Computed values

Compound; Symmetry; System; Method; Remark; Result
RbHS; P2₁/m; +0.75% biaxial strain in the (010) plane; PBEsol; -; "energy relative to the unstrained cell 0.168 meV/atom; mean in-plane stress, positive in tension 0.146 GPa"
HfTiSnO₆; P312; -; r2SCAN; -; formation energy -2.89 eV per atom
ZrGeO4; Cmmm; -; mBEEF; -; mean electron effective mass 0.40 electron masses
Ag₂Hf₂NbPO₁₀; C2; -; r2SCAN; -; "density 6.265 g/cm³; mean distance to the nearest neighbour 1.840 Å; lattice constant a 7.344 Å; lattice constant b 8.905 Å; lattice constant c 7.703 Å; β of the conventional cell 115.7 °"
CsCdInBr₂Cl₄; C2; -; r2SCAN; -; mean electron effective mass 0.70 electron masses
ordered CsLi₂P₀.₅Sb₀.₅; Pmm2; -; r2SCAN; -; mean electron effective mass 0.29 electron masses
Sr₂TiO₃F₂; P4/nmm; -; BLYP; doubtful: it includes the strain energy of another functional's geometry; formation energy -3.53 eV per atom
BaPb₄SnS₆; C2/m; -; PBEsol; -; bulk modulus 56 GPa